Computed values

Task: estimate the r2SCAN result for monoclinic MoW₅Ir₄Ni₂ in Cm (-1.2% (001) biaxial strain).
Answer: lattice constant a 26.39 Å, lattice constant b 2.721 Å, lattice constant c 4.846 Å, density 18.43 g/cm³, mean distance to the nearest neighbour 2.653 Å and shortest distance from Ni to its first shell of neighbours 2.571 Å

Q: What does r2SCAN give for orthorhombic NaCa₂Ga₄ in Immm (-2.25% (100) biaxial strain)?
A: The density of states within about 0.2 eV of the Fermi level is 0.480 states/eV per atom and the mean in-plane stress, positive in tension is -0.997 GPa.